{"formula": "Sr2MnO4", "sg": "I4/mmm", "xc": "WC", "remark": "not the ground state", "magnetic moment [μB per atom]": 0.43}
{"formula": "Co2Mg4O7", "sg": "Cmc2_1, no. 36", "xc": "r2SCAN", "magnetic moment [μB per atom]": 0.00}
{"formula": "Fe3ReGe8", "sg": "C222, no. 21", "xc": "r2SCAN", "magnetic moment [μB per atom]": 0.40}
{"formula": "AlMnLa2O6", "sg": "P4/mmm, no. 123", "case": "at 12 GPa", "xc": "PBE", "remark": "doubtful", "magnetic moment [μB per atom]": 0.35}
{"formula": "YGdN2", "sg": "P-6m2, no. 187", "case": "at 15 GPa", "xc": "r2SCAN", "magnetic moment [μB per atom]": 1.75}
{"formula": "NbMn2Al", "sg": "Fm-3m", "case": "on the lattice of VMn2Al", "xc": "PBE", "magnetic moment [μB per atom]": 0.49}
{"formula": "rhombohedral FeBiO3", "case": "+3.6% biaxial strain in the (0001) plane", "xc": "PBE", "magnetic moment [μB per atom]": 0.00, "measured": "FeBiO3 (perovskite): saturation moment per atom 0.01 μB (in a saturating field, 5 K, weak ferromagnetism of canted antiferromagnet, epitaxial film, SQUID magnetometry)"}
{"formula": "HfCrCN", "sg": "Cm, no. 8", "xc": "PBEsol", "magnetic moment [μB per atom]": 0.00}
{"formula": "CrSBr", "case": "freestanding sheet, +2.4% uniaxial strain in its plane, at right angles to a shortest lattice vector", "xc": "WC", "magnetic moment [μB per atom]": 1.00}
{"formula": "MnScSi", "sg": "P-62m, no. 189", "case": "spins ferromagnetic", "xc": "PBE", "magnetic moment [μB per atom]": 0.70}
{"formula": "CuNi", "sg": "P4/nmm, no. 129", "xc": "PBEsol", "magnetic moment [μB per atom]": 0.23}
{"formula": "MnS", "sg": "R-3m", "xc": "revPBE", "magnetic moment [μB per atom]": 0.00}
{"formula": "RuTiSr2O6", "sg": "I4/m, no. 87", "case": "+1.6% biaxial strain in the (001) plane", "xc": "AM05", "magnetic moment [μB per atom]": 0.19}
{"formula": "V2YBaO6", "sg": "P-1, no. 2", "xc": "PBE+U", "magnetic moment [μB per atom]": 0.30}
{"formula": "Cu3Ni4Co3", "sg": "P3m1, no. 156", "case": "-2% biaxial strain in the (0001) plane", "xc": "vdW-DF", "magnetic moment [μB per atom]": 0.64}
{"formula": "ReMoS3Se", "sg": "P3m1, no. 156", "case": "+2.4% biaxial strain in the (0001) plane", "xc": "PBE+D3(BJ)", "magnetic moment [μB per atom]": 0.07}